Calculated properties

With r²SCAN ΔSCF on r²SCAN+rVV10 geometries, we obtain for a surface Hf atom (bonded to 6 O, and to I of the adsorbate; 1.8 Å below the adsorbate-free surface's top heavy atom; one of 2 alike) beside reacted SiI4 (split into I3Si (on Hf and O) and I (on Hf)) on hydroxylated (-111) surface of monoclinic HfO2 with 2.3 terminal and 2.3 bridging OH groups per nm² (coverage 0.76 per nm²) (remark: its lab check passed, but had no case like this; its calibration, in a metal, may not carry over; other products may be lower; less sure for a transition metal in a compound) a Hf 4f7/2 BE (vs. E_vac of the adsorbate-free surface, one-point calibration to experiment) of 21.31 eV.